Computed values

tetragonal Sr₂Ir₃ZnGa₄ intermetallic [No. 115] by r²SCAN (remark: metallic, and in good metals electrons carry most of the heat) -> B/G 3.47, longitudinal wave velocity 3.96 km s⁻¹, sound velocity vT (shear mode) 1.81 km s⁻¹, Debye sound velocity vD 2.04 km s⁻¹, Debye temperature (ΘD) 226 K, κL,min 0.59 W/m·K
triclinic CoAu₂(CN)₈·8H₂O [No. 2] by r2SCAN+rVV10 shifted to the HSE06 gap -> energy at which direct absorption first reaches 1 per micrometre 4.41 eV, calculated onset energy in excess of the band gap Eg 0.37 eV, energy at which direct absorption first reaches 10 per micrometre 6.49 eV, direct contribution to the absorption coefficient at 589 nm 0.00 per μm, ideal solar cell efficiency η (thickness L = 0.5 μm, direct absorption) 0.0 %
hexagonal chromium nitride CrN [No. 194] by r²SCAN -> 400–700 nm absorption cross section per volume of a sphere in water in the small-particle limit 11 μm²/μm³, 700–1350 nm absorption cross section per volume of a sphere in water in the small-particle limit 3.7 μm²/μm³
tetragonal CuGa₈ intermetallic [No. 139] by r²SCAN -> density of electronic states at εF 0.30 per eV per atom
orthorhombic CaFe₂Al₁₀ intermetallic [No. 63] by r²SCAN -> 3d orbital population per Fe atom (occupied states) 7.1, occupied Fe 3d band center relative to the Fermi level -1.85 eV, 3p orbital population per Al atom (occupied states) 2.3, occupied Al 3p band center relative to the Fermi level -4.03 eV
trigonal rubidium silver cobalt chloride Rb₃AgCo₂Cl₈ [No. 164] by r2SCAN+U+rVV10 -> net magnetization 0.00 μB/atom
C6H6N4S4 [C2/c] by r2SCAN+rVV10 -> me* (2° from [100]) 1.7 m_e, effective mass of electrons along the crystallographic b axis 4.9 m_e, electron mass 2° off the ab-plane normal 24 m_e
triclinic C₁₅H₁₅N₃O₅S [No. 2] by r2SCAN+rVV10 shifted to the HSE06 gap -> energy at which direct absorption first reaches 1 per micrometre 4.76 eV, calculated onset energy in excess of the band gap Eg 0.04 eV, energy at which direct absorption first reaches 10 per micrometre 4.76 eV, direct contribution to the absorption coefficient at 589 nm 0.00 per μm, ideal solar cell efficiency η (thickness L = 0.5 μm, direct absorption) 0.0 %